{"formula": "TbCuC2", "sg": "Amm2", "xc": "DFT (r2SCAN)", "net spin moment [Bohr magnetons per atom]": 1.5}